| Compound | Symmetry | Case | Theory | Remark | Substitution energy E_sub [eV] |
|---|---|---|---|---|---|
| GaAl3As4 | R3m | Sn substituting for Al (site 4 of 6), 1 in 18 | BLYP | doubtful: it includes the strain energy of another functional's geometry | 2.27 |
| SrPd2GeP | I4mm, No. 107 | substitutional platinum impurity at the palladium site, 1 in 10 | r2SCAN+SOC | doubtful: it includes the strain energy of another functional's geometry | 0.01 |
| SiC2N4 | Pn-3m, No. 224 | substitutional lithium impurity at the carbon site, 1 in 16 | LDA | doubtful: it includes the strain energy of another functional's geometry | 4.00 |
| Ga4Al3P7 | R3, No. 146 | substitutional germanium impurity at the phosphorus site (site 3 of 3), 1 in 21 | r2SCAN | - | 2.00 |